| Compound | Space group | System | Functional | Remark | Result | measured |
|---|---|---|---|---|---|---|
| Hg2SSe | R-3m | - | PBE | - | volume per atom 23.0 A^3/atom | - |
| body-centered cubic Mo | - | - | PET-OMat-S (machine-learned potential) | - | shear modulus (VRH average) 110.2 GPa; Hill-averaged Young's modulus 287.7 GPa; elastic modulus C11 434.9 GPa; elastic modulus C12 152.2 GPa; elastic modulus C44 93.22 GPa; Voigt-Reuss-Hill Poisson ratio ν_VRH 0.305 | shear modulus = 125.6 GPa, Young's modulus = 320 GPa (bcc, 293 K), C11 = 460 GPa (bcc, single crystal, 298 K), C12 = 176 GPa (bcc), C44 = 109 GPa (bcc, single crystal, 300 K), Poisson's ratio = 0.305 (isotropic-solid value) |
| Ga2CaC2 | P2/m | - | MACE-MPA-0 (machine-learned potential) | - | volume per atom 15.2 A^3/atom | - |
| Sn3Se4S2 | - | sheet, +2% in-plane uniaxial strain perpendicular to the shortest lattice vector | PBEsol | - | electron affinity χ 5.37 eV | - |
| α-AlAsO4 | - | in the AlPO4 lattice | PBEsol | without LO-TO splitting | highest-frequency Γ mode without LO–TO splitting 993 1/cm | - |
| Rb2FCl | Pma2 | -0.5% uniaxial strain along [100] | PBE | - | effective mass of electrons 0.49 mₑ | - |
| MgZnO2 | Pm | - | LDA | - | hole effective mass (harmonic mean over directions) 1.044 mₑ | - |
| Ba2CsAsBr2 | P-6m2 | - | PBEsol | doubtful | hole effective mass (harmonic mean over directions) 1.359 mₑ | - |